Relaxed structures from a DFT study of these cases:
- an O vacancy with added 2 F near the interface of amorphous HfO2 on amorphous SiO2 (model 2)
- an O vacancy near the interface of amorphous HfO2 on amorphous SiO2 (model 2)

They can include metastable forms and reference structures, such as a clean host or a free molecule. Learned potentials proposed many of the starting structures, and made any amorphous part.

A periodic cell (F2Hf40O149Si35), relaxed in r2SCAN:
226
Lattice="11 0 0 0 11 0 0 0 24.807" pbc="T T T"
Hf 7.72 1.766 0.294
O 7.239 8.025 0.506
O 4.984 9.38 0.461
O 2.449 9.887 0.451
O 0.782 7.667 0.637
Hf 1.422 0.726 0.66
O 8.712 3.321 1.036
Hf 6.638 4.481 1.127
O 5.352 6.17 1.225
Hf 8.598 9.285 1.291
O 4.53 3.83 1.401
Hf 10.529 4.199 1.408
Hf 4.509 1.851 1.598
O 0.289 2.216 1.591
Hf 3.38 5.549 1.596
O 8.235 0.244 1.708
O 3.379 7.751 1.944
Hf 5.407 8.056 1.884
O 6.509 2.261 1.987
O 1.552 4.486 2.112
Hf 1.534 8.693 2.124
O 0.668 10.67 2.219
O 9.989 8.556 2.393
O 2.743 1.265 2.561
O 7.325 5.126 2.768
O 6.832 9.262 2.827
O 5.09 0.306 2.893
O 10.228 5.485 2.91
Hf 7.048 0.386 3.341
Hf 0.645 1.405 3.494
O 1.15 7.212 3.512
O 3.26 5.659 3.624
Hf 10.098 7.325 3.926
Hf 1.231 5.154 3.963
O 5.375 7.271 4.047
O 2.307 9.606 4.13
Hf 3.599 0.167 4.295
O 0.009 3.214 4.359
O 8.186 7.364 4.463
Hf 7.224 5.56 4.634
O 10.136 0.79 4.682
O 7.501 1.825 4.688
O 7.832 10.205 4.916
O 1.954 1.292 5.011
O 4.433 1.904 5.059
O 5.512 4.498 5.096
O 10.726 8.941 5.121
Hf 6.525 8.621 5.157
Hf 4.203 6.03 5.339
O 4.954 10.014 5.305
O 10.885 5.982 5.409
O 8.127 4.083 5.482
O 2.432 4.496 5.544
Hf 9.427 2.588 5.643
Hf 1.596 8.97 5.934
Hf 6.136 2.693 5.964
O 2.926 7.438 6.137
Hf 9.477 10.359 6.063
Hf 2.861 2.71 6.189
O 6.515 6.75 6.243
O 2.72 10.41 6.842
O 6.026 0.935 7.064
O 8.902 1.091 7.074
O 8.824 8.771 7.132
O 6.192 8.969 7.21
O 4.463 3.125 7.279
O 10.015 3.784 7.254
Hf 10.945 5.64 7.305
O 0.221 10.097 7.445
Hf 4.748 10.333 7.535
O 4.378 5.72 7.612
O 0.833 7.542 7.702
O 1.787 2.118 7.765
O 7.095 3.304 7.793
O 1.737 4.996 8.022
O 9.243 6.38 8.07
Hf 7.248 7.469 8.08
Hf 2.855 6.81 8.213
O 3.778 8.601 8.642
Hf 7.285 1.311 8.697
Hf 10.177 8.568 8.723
Hf 1.557 0.087 8.762
Hf 5.257 4.155 8.836
Hf 8.7 4.336 8.882
O 6.967 5.544 8.927
O 3.533 0.424 9.042
O 5.995 10.727 9.224
Hf 1.503 3.435 9.304
O 8.292 8.532 9.518
O 10.751 4.646 9.563
O 5.758 2.321 9.709
O 8.821 2.481 9.65
O 0.582 1.629 9.811
O 3.37 3.716 9.941
O 5.965 7.857 9.894
O 10.537 10.176 10.003
O 2.842 6.625 10.241
O 1.916 9.56 10.215
O 8.174 0.156 10.272
O 10.744 7.452 10.392
O 5.27 5.151 10.63
Hf 4.55 0.996 10.743
Hf 3.642 8.524 10.678
Hf 6.896 9.579 10.659
Hf 9.908 1.069 10.831
O 8.64 5.403 10.837
Hf 6.825 6.326 11.081
O 4.846 9.986 11.307
F 1.452 4.433 11.357
Hf 10.535 5.494 11.399
O 2.874 1.457 11.744
Hf 3.562 5.085 11.694
Hf 0.377 9.002 11.663
O 9.963 3.346 11.936
F 4.516 7.152 12.033
O 7.668 7.983 11.957
O 6.007 1.224 12.119
O 0.435 0.388 12.21
O 8.679 1.298 12.693
O 0.31 7.042 12.72
O 2.149 8.93 12.712
O 9.771 9.304 12.832
O 7.296 10.131 12.835
Si 1.744 1.138 12.863
O 4.737 3.975 12.91
O 6.639 5.797 12.958
Si 7.149 0.743 13.071
Si 8.966 2.892 13.113
O 7.463 3.42 13.191
Si 8.291 8.834 13.17
O 2.626 5.842 13.311
Si 6.161 4.387 13.538
O 1.293 2.494 13.655
O 0.198 4.907 13.724
Si 1.196 6.235 13.85
O 2.405 0.189 14.005
Si 2.33 9.596 14.193
O 9.778 2.915 14.517
Si 0.313 3.456 14.488
O 6.923 1.004 14.627
O 8.004 8.181 14.588
O 3.675 8.972 14.803
O 6.11 4.416 15.153
O 1.084 9.323 15.221
O 1.215 6.788 15.374
O 8.354 5.787 15.735
O 5.94 9.844 15.794
Si 6.104 0.434 15.887
Si 8.496 7.408 15.924
O 4.615 1.072 16.002
O 0.843 3.812 15.962
Si 0.586 8.081 16.145
Si 4.624 8.939 16.087
O 9.995 7.892 16.151
Si 7.194 4.766 16.288
O 5.122 7.438 16.37
O 7.775 3.389 16.895
O 2.643 2.373 17.081
O 6.944 0.885 17.19
O 7.582 7.815 17.198
Si 4.112 1.815 17.363
Si 1.386 3.321 17.395
O 3.84 9.475 17.389
O 6.435 5.49 17.52
Si 6.172 7.068 17.552
O 5.29 2.864 17.747
O 0.975 8.271 17.707
Si 6.857 2.396 17.786
O 0.135 2.604 18.159
O 1.935 4.483 18.398
O 4.02 0.788 18.609
Si 3.618 10.245 18.792
O 5.569 7.494 18.95
Si 0.843 9.092 19.115
O 10.53 10.039 19.235
O 2.078 10.116 19.2
O 7.392 2.348 19.279
O 9.571 4.316 19.52
Si 10.57 3.024 19.626
Si 2.066 4.387 20.027
O 4.516 9.639 19.978
O 8.15 10.898 20.13
Si 5.206 8.234 20.32
Si 8.149 1.484 20.396
O 9.733 1.867 20.36
O 0.836 8.119 20.404
O 0.879 3.383 20.522
O 3.506 3.828 20.498
O 7.836 6.21 20.518
O 9.035 8.455 20.519
Si 9.462 9.993 20.453
O 1.853 5.819 20.689
Si 9.058 5.177 20.801
O 4.271 7.258 21.188
O 6.544 8.504 21.161
O 10.304 6.063 21.261
Si 0.731 6.791 21.317
Si 7.899 7.647 21.288
O 5.953 4.086 21.577
O 7.388 1.879 21.761
Si 4.374 3.905 21.862
O 10.04 10.408 21.9
O 8.556 4.195 21.988
Si 7.198 3.389 22.345
O 4.227 2.421 22.565
O 3.917 5.216 22.721
Si 4.315 6.817 22.749
O 0.987 7.059 22.876
O 8.241 7.479 22.864
O 3.912 10.7 23.199
O 5.802 6.862 23.356
O 3.518 8.034 23.512
Si 9.982 10.834 23.454
Si 4.256 1.224 23.638
O 0.421 0.445 23.848
O 8.878 0.972 23.767
O 6.88 3.259 23.928
Si 7.255 6.97 24.046
Si 3.715 9.451 24.29
Si 0.997 6.464 24.395
O 9.571 9.618 24.453
O 10.899 5.279 24.641
O 5.545 1.187 24.66
O 7.708 5.601 24.694
O 2.448 5.825 24.721
O 3.137 1.654 24.781

A periodic cell (F2Hf40O149Si35), relaxed in r2SCAN:
226
Lattice="11 0 0 0 11 0 0 0 24.807" pbc="T T T"
O 3.123 1.647 0.006
Hf 7.71 1.759 0.299
O 4.96 9.381 0.441
O 2.422 9.874 0.431
O 7.241 8.02 0.492
Hf 1.392 0.715 0.647
O 0.718 7.669 0.679
O 8.714 3.316 1.036
Hf 6.639 4.487 1.111
O 5.327 6.146 1.157
Hf 8.609 9.27 1.278
O 4.529 3.822 1.423
Hf 10.533 4.188 1.437
Hf 4.505 1.844 1.626
O 0.292 2.2 1.602
Hf 3.359 5.53 1.608
O 8.225 0.223 1.701
Hf 5.396 8.02 1.827
O 3.362 7.731 1.932
O 6.514 2.266 1.998
O 1.55 4.48 2.12
Hf 1.54 8.69 2.124
O 0.637 10.647 2.199
O 9.896 8.514 2.474
O 2.732 1.239 2.595
O 7.37 5.227 2.712
O 6.832 9.217 2.817
O 5.097 0.307 2.905
O 10.245 5.482 2.944
Hf 7.058 0.365 3.343
Hf 0.674 1.377 3.51
O 1.159 7.241 3.567
O 3.258 5.618 3.655
O 5.386 7.221 3.892
Hf 1.245 5.154 3.988
Hf 10.107 7.287 3.997
O 2.284 9.649 4.099
Hf 3.61 0.193 4.338
O 10.992 3.181 4.311
Hf 7.199 5.507 4.598
O 7.551 1.775 4.674
O 10.227 0.733 4.777
O 8.245 7.292 4.791
O 7.922 10.139 4.871
O 1.969 1.352 5.05
O 4.449 1.922 5.043
O 5.504 4.439 5.021
Hf 6.494 8.598 4.968
O 10.715 8.868 5.214
O 5.022 9.999 5.216
Hf 4.252 6.037 5.383
O 10.951 5.952 5.445
O 8.131 4.05 5.452
Hf 9.461 2.551 5.638
O 2.355 4.562 5.666
Hf 6.177 2.666 5.942
Hf 1.652 8.95 5.877
O 6.244 6.702 6.119
Hf 9.475 10.329 6.119
Hf 2.898 2.769 6.208
O 3.03 7.493 6.16
O 2.897 10.434 6.708
O 6.054 0.922 7.03
O 6.463 8.97 6.994
O 8.901 1.046 7.091
O 10.113 3.689 7.2
O 4.532 3.131 7.25
Hf 0.094 5.499 7.34
O 0.399 10.124 7.348
Hf 4.938 10.243 7.47
O 4.333 5.677 7.584
O 9.055 8.883 7.576
O 7.129 3.266 7.746
Hf 7.51 7.361 7.741
O 0.968 7.485 7.706
O 1.898 2.224 7.82
O 9.294 6.24 7.855
O 1.801 4.984 8.325
Hf 2.926 6.825 8.297
Hf 1.823 0.167 8.492
Hf 7.312 1.28 8.724
O 6.894 5.563 8.698
O 3.95 8.632 8.683
Hf 5.309 4.172 8.774
Hf 8.681 4.335 8.808
Hf 10.648 8.707 8.796
O 3.697 0.509 9.034
O 6.142 10.577 9.078
O 0.469 1.291 9.48
Hf 1.351 3.271 9.543
O 10.677 4.599 9.523
O 7.183 8.092 9.507
O 5.819 2.379 9.695
O 8.836 2.49 9.656
O 1.63 9.512 9.837
O 3.357 3.507 10.077
O 2.936 6.784 10.339
O 10.181 10.001 10.278
O 8.04 0.222 10.392
O 10.705 7.491 10.416
O 5.171 5.316 10.487
O 8.577 5.601 10.488
Hf 3.494 8.751 10.718
Hf 9.912 1.01 10.793
Hf 4.406 1.376 10.805
Hf 6.601 9.645 10.781
Hf 6.77 6.511 10.917
F 1.433 4.756 11.244
O 5.298 7.993 11.212
O 4.63 10.371 11.207
F 0.099 2.738 11.309
Hf 10.404 5.607 11.32
Hf 3.514 5.066 11.588
O 2.635 1.646 11.746
Hf 0.216 9.014 11.815
O 7.871 8.103 11.86
O 0.43 0.234 12.208
O 5.929 1.363 12.156
O 9.428 4.319 12.443
O 8.655 1.637 12.639
O 2.184 8.964 12.552
O 6.586 5.82 12.771
O 0.276 6.982 12.789
O 7.323 10.268 12.807
Si 1.651 1.094 12.907
O 4.661 4.028 12.856
Si 7.162 0.916 13.027
O 2.787 6.131 13.143
O 9.796 9.335 13.131
Si 8.26 8.92 13.181
Si 8.789 3.191 13.333
O 7.224 3.418 13.571
Si 6.026 4.54 13.556
O 0.669 4.745 13.816
Si 1.336 6.217 13.814
O 2.543 0.135 13.879
O 1.123 2.218 13.935
Si 2.405 9.559 14.093
O 6.974 1.005 14.616
O 9.741 3.035 14.628
Si 0.323 3.413 14.644
O 7.84 8.22 14.554
O 3.721 8.895 14.719
O 1.126 9.3 15.079
O 5.859 4.784 15.156
O 1.338 6.798 15.342
O 8.268 5.816 15.649
Si 8.469 7.431 15.824
O 5.9 9.899 15.779
Si 6.109 0.484 15.857
O 10.007 7.851 15.909
O 4.634 1.167 15.977
Si 0.593 8.074 16.028
Si 4.629 8.937 16.046
O 0.741 3.765 16.151
Si 7.064 4.861 16.232
O 5.189 7.471 16.371
O 7.61 3.421 16.719
O 2.648 2.393 17.146
O 6.931 0.913 17.182
O 7.661 7.851 17.173
O 3.784 9.449 17.324
Si 4.12 1.827 17.378
Si 1.37 3.281 17.532
O 6.479 5.548 17.573
Si 6.244 7.132 17.558
O 0.87 8.314 17.613
Si 6.849 2.434 17.75
O 5.275 2.873 17.831
O 0.185 2.506 18.342
O 1.89 4.473 18.512
O 4.031 0.74 18.569
Si 3.58 10.213 18.738
O 5.642 7.579 18.945
Si 0.788 9.094 19.052
O 2.034 10.103 19.128
O 7.516 2.412 19.197
O 10.494 10.061 19.215
O 9.6 4.31 19.573
Si 10.584 3.012 19.762
O 4.441 9.617 19.959
Si 2.041 4.406 20.134
O 8.129 10.937 20.116
O 0.799 8.108 20.342
Si 5.198 8.254 20.319
Si 8.137 1.523 20.384
Si 9.429 10.011 20.432
O 9.722 1.881 20.502
O 7.815 6.219 20.526
O 8.986 8.475 20.474
O 3.49 3.843 20.56
O 0.865 3.414 20.679
Si 9.044 5.195 20.82
O 1.846 5.847 20.783
O 4.286 7.232 21.161
O 6.519 8.541 21.186
O 10.274 6.101 21.282
Si 0.699 6.833 21.337
Si 7.874 7.668 21.276
O 5.936 4.141 21.615
O 7.31 1.917 21.71
Si 4.365 3.932 21.913
O 10.017 10.377 21.891
O 8.539 4.212 22.009
Si 7.178 3.409 22.351
O 4.229 2.45 22.616
Si 4.31 6.835 22.734
O 3.904 5.24 22.771
O 8.24 7.504 22.849
O 0.923 7.12 22.906
O 3.893 10.722 23.196
O 5.795 6.909 23.339
Si 9.96 10.828 23.438
O 3.496 8.054 23.472
O 8.817 0.934 23.742
Si 4.245 1.235 23.665
O 0.384 0.48 23.832
O 6.87 3.245 23.935
Si 7.251 6.979 24.019
Si 3.694 9.46 24.268
Si 0.954 6.485 24.414
O 9.605 9.612 24.459
O 7.683 5.593 24.646
O 5.532 1.182 24.687
O 10.874 5.282 24.669
O 2.409 5.857 24.746

A periodic cell (F2Hf40O149Si35, charge +2), relaxed in r2SCAN:
226
Lattice="11 0 0 0 11 0 0 0 24.807" pbc="T T T"
O 3.138 1.671 0.004
Hf 7.711 1.777 0.27
O 4.948 9.407 0.434
O 2.411 9.896 0.426
O 7.249 8.074 0.491
Hf 1.411 0.75 0.646
O 0.722 7.664 0.718
O 8.706 3.344 1.037
Hf 6.663 4.527 1.086
O 5.341 6.186 1.172
Hf 8.658 9.304 1.227
O 4.562 3.846 1.427
Hf 10.522 4.214 1.445
Hf 4.524 1.867 1.607
O 0.289 2.231 1.627
Hf 3.382 5.557 1.593
O 8.243 0.229 1.684
Hf 5.405 8.072 1.821
O 3.37 7.773 1.945
O 6.536 2.231 2.012
O 1.553 4.512 2.136
Hf 1.552 8.717 2.12
O 0.657 10.682 2.221
O 9.9 8.578 2.495
O 2.744 1.275 2.584
O 7.379 5.253 2.713
O 5.101 0.308 2.899
O 6.801 9.261 2.874
O 10.251 5.53 2.959
Hf 7.069 0.401 3.308
Hf 0.66 1.398 3.504
O 3.257 5.699 3.639
O 1.151 7.303 3.619
O 5.401 7.243 3.928
Hf 1.248 5.212 3.974
Hf 10.093 7.339 3.991
O 2.286 9.681 4.149
Hf 3.616 0.225 4.29
O 10.986 3.215 4.356
Hf 7.186 5.59 4.581
O 7.546 1.813 4.687
O 10.194 0.78 4.785
O 8.236 7.357 4.811
O 7.864 10.194 4.939
O 1.976 1.336 5.04
O 4.455 1.956 5.019
O 5.497 4.494 5.042
Hf 6.448 8.664 5.016
O 10.69 8.902 5.286
O 4.93 10.031 5.318
O 8.1 4.109 5.439
Hf 4.234 6.08 5.364
O 10.927 5.989 5.463
Hf 9.434 2.619 5.622
O 2.406 4.57 5.605
Hf 6.166 2.728 5.899
Hf 1.641 9 5.903
Hf 9.454 10.385 6.127
Hf 2.893 2.776 6.158
O 6.251 6.764 6.162
O 3.017 7.532 6.206
O 2.805 10.429 6.89
O 6.002 0.951 7.065
O 8.879 1.113 7.113
O 6.35 9.014 7.091
O 4.503 3.158 7.239
O 10.033 3.799 7.24
Hf 0.026 5.595 7.336
O 0.298 10.177 7.452
O 4.361 5.733 7.612
O 8.931 8.991 7.619
Hf 4.874 10.295 7.557
O 1.796 2.199 7.747
O 7.134 3.268 7.734
O 0.959 7.547 7.749
Hf 7.454 7.429 7.789
O 9.388 6.495 8.065
O 1.805 5.056 8.164
Hf 2.954 6.878 8.303
Hf 1.694 0.232 8.572
Hf 7.286 1.304 8.632
Hf 5.335 4.198 8.736
O 7.004 5.56 8.722
Hf 10.539 8.576 8.758
O 3.845 8.697 8.828
Hf 8.722 4.307 8.899
O 3.602 0.54 9.097
O 6.179 10.682 9.246
Hf 1.486 3.459 9.363
O 10.719 4.594 9.593
O 7.033 8.091 9.571
O 5.819 2.416 9.673
O 8.746 2.412 9.696
O 0.582 1.613 9.795
O 3.425 3.554 9.968
O 1.28 9.559 9.95
O 9.942 10.235 10.216
O 5.173 5.382 10.415
O 2.86 6.723 10.358
O 8.564 10.791 10.412
O 10.507 7.526 10.516
O 8.568 5.35 10.673
Hf 4.455 1.336 10.77
Hf 6.832 6.457 10.939
Hf 3.448 8.651 10.858
Hf 9.986 1.306 10.971
Hf 6.459 9.606 10.966
F 1.492 4.499 11.313
O 5.235 7.988 11.336
O 4.483 10.343 11.275
Hf 10.434 5.557 11.533
Hf 3.617 4.956 11.596
O 6.346 0.917 11.698
O 2.782 1.684 11.847
Hf 0.243 8.984 11.828
O 10.022 3.259 11.935
O 7.814 8.061 11.872
O 0.453 0.398 12.242
O 2.173 9.062 12.594
O 4.825 3.729 12.65
O 0.577 7.062 12.672
O 8.722 1.337 12.846
O 6.329 5.843 12.76
Si 7.191 0.722 13.033
Si 1.725 1.176 12.966
O 7.476 3.502 12.99
F 9.233 5.788 13.033
O 7.287 10.086 13.012
O 9.789 9.269 13.092
Si 8.968 2.989 13.153
O 2.934 5.97 13.187
Si 8.283 8.761 13.238
Si 6.14 4.381 13.379
O 0.577 4.872 13.689
Si 1.476 6.243 13.794
O 1.181 2.38 13.897
O 2.49 0.191 13.999
Si 2.36 9.609 14.166
O 6.582 1.19 14.419
O 9.741 3.191 14.541
Si 0.334 3.545 14.601
O 7.906 8.05 14.596
O 3.669 8.886 14.717
O 6.078 4.385 14.989
O 1.07 9.294 15.107
O 1.449 6.811 15.309
O 5.876 9.922 15.601
O 8.331 5.674 15.687
Si 5.957 0.513 15.759
Si 8.527 7.274 15.877
O 10.065 7.7 15.947
O 4.477 1.116 15.987
Si 4.646 8.944 16
O 0.775 3.93 16.084
Si 0.63 8.024 16.055
Si 7.122 4.709 16.19
O 5.213 7.482 16.297
O 7.705 3.34 16.799
O 6.887 0.882 17.022
O 2.615 2.485 17.128
O 7.677 7.703 17.194
O 3.852 9.492 17.288
Si 4.05 1.845 17.383
O 6.343 5.444 17.398
Si 1.348 3.395 17.493
Si 6.212 7.037 17.499
O 0.923 8.262 17.625
Si 6.831 2.35 17.726
O 5.274 2.84 17.757
O 0.134 2.605 18.233
O 1.869 4.558 18.503
O 3.954 0.779 18.587
Si 3.613 10.218 18.72
O 5.601 7.453 18.897
Si 0.826 9.053 19.064
O 2.086 10.037 19.136
O 7.424 2.26 19.192
O 10.54 10.033 19.209
O 9.556 4.309 19.555
Si 10.558 3.022 19.695
O 4.543 9.616 19.88
Si 2.032 4.412 20.125
O 8.159 10.878 20.156
Si 5.228 8.218 20.253
Si 8.137 1.468 20.386
O 9.716 1.863 20.415
O 0.821 8.074 20.353
Si 9.487 9.988 20.439
O 3.487 3.848 20.538
O 7.829 6.211 20.53
O 9.064 8.448 20.502
O 0.853 3.394 20.606
Si 9.049 5.183 20.825
O 1.853 5.817 20.853
O 4.287 7.265 21.144
O 6.554 8.516 21.102
O 10.287 6.068 21.3
Si 7.907 7.665 21.259
Si 0.7 6.817 21.363
O 5.946 4.126 21.584
O 7.344 1.902 21.725
Si 4.37 3.948 21.885
O 10.09 10.395 21.886
O 8.55 4.203 22.017
Si 7.185 3.405 22.333
O 4.231 2.472 22.606
Si 4.315 6.863 22.712
O 3.936 5.261 22.755
O 8.243 7.545 22.846
O 0.903 7.143 22.93
O 3.887 10.744 23.19
O 5.791 6.962 23.341
Si 10.009 10.851 23.424
O 3.486 8.07 23.465
Si 4.249 1.257 23.647
O 0.405 0.553 23.833
O 8.828 0.912 23.754
O 6.878 3.272 23.929
Si 7.248 7.031 24.008
Si 3.684 9.479 24.251
Si 0.956 6.498 24.424
O 9.703 9.62 24.452
O 7.688 5.648 24.648
O 5.542 1.206 24.673
O 10.877 5.294 24.685
O 2.416 5.873 24.748

A periodic cell (F2Hf40O149Si35), relaxed in r2SCAN:
226
Lattice="11 0 0 0 11 0 0 0 24.807" pbc="T T T"
O 3.115 1.661 0.03
Hf 7.724 1.744 0.324
O 4.972 9.363 0.421
O 7.262 8.017 0.461
O 2.442 9.874 0.466
Hf 1.401 0.695 0.671
O 0.747 7.67 0.688
O 8.723 3.314 1.038
Hf 6.646 4.503 1.055
O 5.321 6.137 1.111
Hf 8.64 9.229 1.301
O 4.558 3.813 1.453
Hf 10.545 4.17 1.49
Hf 4.521 1.83 1.64
O 0.29 2.173 1.632
O 8.25 0.187 1.71
Hf 3.368 5.513 1.65
Hf 5.411 7.999 1.802
O 6.533 2.211 2.023
O 3.386 7.717 1.962
O 1.565 4.451 2.161
Hf 1.556 8.66 2.161
O 0.652 10.616 2.23
O 9.897 8.466 2.531
O 2.747 1.205 2.602
O 7.403 5.242 2.649
O 6.853 9.174 2.805
O 5.107 0.254 2.884
O 10.248 5.434 3.022
Hf 7.071 0.337 3.338
Hf 0.678 1.341 3.532
O 1.169 7.181 3.544
O 3.267 5.597 3.704
O 5.45 7.141 3.866
Hf 1.267 5.111 4.043
Hf 10.156 7.254 4.067
O 2.293 9.605 4.177
Hf 3.624 0.155 4.311
O 0.015 3.149 4.346
Hf 7.194 5.467 4.543
O 7.57 1.728 4.68
O 10.23 0.705 4.781
O 8.279 7.232 4.859
Hf 6.53 8.538 4.921
O 7.944 10.093 4.857
O 4.467 1.867 5.034
O 5.515 4.389 4.987
O 1.983 1.295 5.058
O 5.02 9.921 5.187
O 10.774 8.831 5.285
O 8.114 4.012 5.428
Hf 4.271 5.982 5.448
O 0.027 5.941 5.524
Hf 9.461 2.526 5.643
O 2.396 4.498 5.714
Hf 6.2 2.642 5.938
Hf 1.705 8.964 6.002
O 6.266 6.625 6.109
Hf 9.489 10.294 6.128
Hf 2.921 2.69 6.225
O 3.094 7.489 6.22
O 2.911 10.466 6.841
O 6.492 8.887 6.94
O 6.031 0.86 7.013
O 8.922 1.012 7.083
O 4.567 3.103 7.224
O 10.103 3.717 7.176
Hf 0.178 5.484 7.442
O 0.373 10.122 7.421
Hf 4.982 10.125 7.386
O 4.404 5.654 7.63
O 9.009 8.89 7.593
Hf 7.559 7.275 7.681
O 7.152 3.162 7.752
O 1.056 7.488 7.777
O 1.923 2.178 7.862
O 9.445 6.357 7.982
O 1.931 5.01 8.387
Hf 3.025 6.826 8.406
Hf 1.66 0.256 8.616
Hf 7.276 1.178 8.706
O 7.075 5.473 8.665
O 4.012 8.66 8.66
Hf 5.331 4.076 8.81
Hf 8.797 4.209 8.832
Hf 10.601 8.592 8.813
O 6.097 10.47 9.034
O 3.413 0.272 9.523
O 10.776 4.543 9.511
O 7.067 7.979 9.466
O 8.835 2.351 9.61
O 5.879 2.25 9.745
Hf 1.624 3.37 9.652
O 0.521 1.534 9.776
O 3.608 3.306 9.854
O 1.494 9.441 9.86
O 10.158 10.044 10.221
O 5.272 5.417 10.357
O 2.93 7.01 10.439
O 7.939 0.156 10.461
O 10.609 7.438 10.478
O 8.656 5.327 10.59
Hf 3.454 9.133 10.584
Hf 7.008 6.427 10.789
Hf 6.573 9.605 10.792
Hf 9.811 1.002 10.861
Hf 4.381 1.541 10.97
F 1.539 4.7 11.283
O 5.102 7.984 11.353
O 4.799 10.469 11.352
Hf 10.539 5.532 11.488
O 2.507 1.899 11.787
O 7.813 8.124 11.795
Hf 0.244 9.022 11.775
O 10.061 3.374 11.87
Hf 4.182 6.146 11.956
O 0.346 0.378 12.242
O 5.845 1.5 12.383
O 2.209 9.211 12.496
O 8.585 1.5 12.697
O 4.683 4.216 12.726
O 6.237 6.097 12.723
O 0.535 7.138 12.729
O 7.453 3.768 12.776
Si 1.551 1.264 12.933
F 9.255 5.868 12.939
O 7.228 10.222 12.885
Si 8.917 3.137 12.976
O 9.757 9.329 13.048
Si 7.088 0.86 13.111
Si 8.233 8.886 13.156
Si 6.132 4.559 13.326
O 2.918 6.364 13.476
O 0.636 4.906 13.716
O 2.463 0.327 13.907
Si 1.382 6.357 13.888
O 0.947 2.344 13.964
Si 2.391 9.735 14.06
O 9.58 3.368 14.441
O 7.833 8.151 14.515
Si 0.192 3.606 14.586
O 3.745 9.109 14.642
O 7.011 1.104 14.694
O 6.267 4.51 14.933
O 1.145 9.36 15.057
O 1.183 6.844 15.429
O 8.435 5.854 15.762
O 5.933 9.961 15.802
Si 6.12 0.548 15.908
Si 8.475 7.486 15.851
O 4.635 1.213 15.973
O 9.948 8.097 15.991
Si 4.606 9.054 15.996
O 0.614 3.905 16.109
Si 0.553 8.199 16.06
Si 7.239 4.826 16.181
O 5.08 7.547 16.272
O 7.726 3.45 16.871
O 2.638 2.542 16.995
O 7.548 7.869 17.136
O 6.906 0.963 17.254
Si 4.079 1.926 17.329
O 6.354 5.541 17.332
O 3.739 9.573 17.256
Si 1.332 3.372 17.444
Si 6.127 7.119 17.438
O 0.889 8.411 17.634
Si 6.832 2.488 17.817
O 5.26 2.942 17.8
O 0.192 2.536 18.263
O 3.904 0.86 18.534
O 1.873 4.516 18.474
Si 3.583 10.296 18.698
O 5.506 7.458 18.859
Si 0.814 9.126 19.103
O 2.087 10.096 19.218
O 7.421 2.432 19.296
O 10.537 10.114 19.264
O 9.612 4.302 19.545
Si 10.595 3.002 19.703
O 4.572 9.687 19.812
Si 2.044 4.407 20.094
O 8.13 10.934 20.132
Si 5.186 8.258 20.208
Si 8.134 1.519 20.409
O 9.726 1.872 20.439
O 0.8 8.108 20.368
O 9.018 8.473 20.427
Si 9.438 10.017 20.446
O 3.5 3.859 20.533
O 7.836 6.197 20.468
O 0.883 3.387 20.618
Si 9.056 5.176 20.798
O 1.838 5.835 20.77
O 6.534 8.503 21.036
O 4.226 7.351 21.128
Si 7.888 7.655 21.197
O 10.275 6.088 21.277
Si 0.7 6.818 21.346
O 5.941 4.122 21.63
O 7.353 1.893 21.77
Si 4.358 3.957 21.9
O 10.001 10.359 21.919
O 8.543 4.203 21.99
Si 7.19 3.401 22.366
O 4.194 2.488 22.634
O 3.909 5.299 22.715
Si 4.289 6.901 22.688
O 8.224 7.53 22.782
O 0.928 7.068 22.921
O 3.875 10.746 23.208
O 5.776 7.001 23.284
O 3.454 8.075 23.472
Si 9.977 10.798 23.469
Si 4.225 1.262 23.675
O 0.405 0.451 23.848
O 8.84 0.902 23.789
O 6.885 3.234 23.952
Si 7.236 7.015 23.957
Si 3.689 9.472 24.272
Si 0.97 6.464 24.443
O 9.643 9.573 24.486
O 7.636 5.603 24.551
O 5.522 1.198 24.687
O 10.877 5.278 24.73
O 2.421 5.828 24.78
